Crystal	Space group	Case	Functional	Total spin moment per cell [μB]	Maximum spin magnetic moment on a single atom [μB]
MgZn2O3	P3m1	Au substituting for Mg (site 1 of 2), 1 in 6	PBE	1	0.324